Simulation summary

According to r2SCAN+rVV10, one Kr atom in organosilicate glass (SiCOH) with one methyl group to each Si (modelled as Si22C22O33H66) (at one cell's bottleneck, centred 1.68 Å from the nearest atom of the undisturbed glass, closest contact Kr to H 2.71 Å, at the transition state) (remark: the glass is a bond-switching model; the gas only turns or shifts at the saddle; the top is approximate, as no saddle converged) has a q_Bader(Kr) of 0.01 e, a max. atomic displ. (host atoms) of 1.26 Å and a distortion energy of the glass matrix of 0.47 eV.